First-principles data

Y₂Pd₆Al (space group C2/m) by r2SCAN -> electronic DOS in a window of about ±0.2 eV centered on the Fermi energy 0.326 states/eV per atom
Zr₃Ga₄ (space group Immm), under biaxial strain of +0.5% in the (001) plane by r2SCAN -> volume 18.8 Å^3/atom